Computed values

formula, case, method, remark, result
a-SiO₂ with a surface OH coverage of 4.1 per nm², "WCl5 adsorbed on a full inhibitor layer of (dimethylamino)trimethylsilane (bound by SiMe3(NMe2) + H* → SiC3H9* + C2H7N; 2.8 per nm²), less one molecule per cell,, cell footprint 1.45 nm²", transition-state theory on r²SCAN+rVV10, not checked against measurements; one patch of a glass that a learned potential made; the slab has a lower form; with estimated vibrations, Arrhenius parameter Ea of molecular desorption at 400 °C 0.79 eV; log10 of the desorption prefactor of the molecularly adsorbed species in s⁻¹ at 400 °C 17.3; log10 of the molecular desorption rate constant in s⁻¹ at 250 °C 9.6; log10 of the molecular desorption rate constant in s⁻¹ at 400 °C 11.4; log10 of the molecular desorption rate constant in s⁻¹ at 550 °C 12.4
GaAs (F-43m) with Be on 3.12% of the Ga sites (6.9×10²⁰ cm⁻³), "periodic array of neutral dopants, at the undoped r2SCAN lattice, no spin-orbit coupling", HSE06 on r²SCAN geometries, not checked against measurements, "band velocity at the Fermi surface normalized to the undoped band's (corrected for the dopant array's band folding) 0.99; unfolded-band spectral weight at kF 99 %; proportion of the band's wavefunction weight on Be sites at E = EF 0.7 %; projection of the pristine host band onto the atom the dopant replaces, at the Fermi surface 0.9 %"
CH₃CH₂CH(ads) → CH₃CH₂C(ads) + H(ads) on the Co(0001) surface, -, optB88-vdW//rev-vdW-DF2, the same calculation in rev-vdW-DF2 missed its lab check, activation energy (Ea) relative to the adsorbed reactant state 0.10 eV
clean alpha-Al₂O₃ (0001), "ordered monolayer of the phosphonic acid C12H27O3P (R-PO(OH)2 → RPO3H* + H*, R = dodecyl, H* on a surface anion), surface density 3.41 molecules per nm², 2 in each cell", rev-vdW-DF2, "protons moved, so the layer isn't quite the equation's product; includes a rearrangement of the surface", number of gauche dihedrals in the tail chains 0 per cell; mean molecule–substrate bond count 2 per molecule; mean molecule–substrate oxygen–aluminum bond distance 1.81 Å
Ti3P-type Nb₃Si, -, RPBE//rev-vdW-DF2, -, ΔEf -0.44 eV per atom
amorphous indium gallium zinc oxide with an atomic ratio of In:Ga:Zn = 2:2:1, "O atom (bonded to 1 In, 2 Ga and 1 Zn; 2.34 Å from the defect) at interstitial H (charge -1; as H on metal; nearest metals Ga at 1.7 Å, Zn at 1.8 Å, Zn at 2.7 Å, Ga at 3.0 Å and Ga at 3.1 Å)", HSE06 on r²SCAN geometries, such values missed their lab check; a learned potential made the glass; usually not the lowest form at this charge, nuclear quadrupole coupling constant C_Q of ¹⁷O -2.21 MHz
AlH₃Cl(ads) → AlH₃(ads) + Cl(ads) on the Ir(111) surface, -, optB88-vdW//rev-vdW-DF2, "the same calculation in rev-vdW-DF2 missed its lab check; a bond is so stretched that an adsorbate may be little more than its pieces; the barrier may be far too high, as the path may not begin at the reactant's lowest pose", activation energy (Ea) relative to the adsorbed reactant state 1.25 eV
atomic Br adsorbed on bare C54-TiSi2(001), coverage 0.64 per nm², r²SCAN+rVV10, "the clean slab may have lower forms; the thin slab distorts; the surface is metastable, as it has a lower form; a bond of the surface opens", "total Bader charge summed over the adsorbate atoms, net of nuclear charge -0.66 e; adsorption-induced work function change 0.15 eV; size of the Hirshfeld-partitioned spin moment on the adsorbed species 0.00 μB"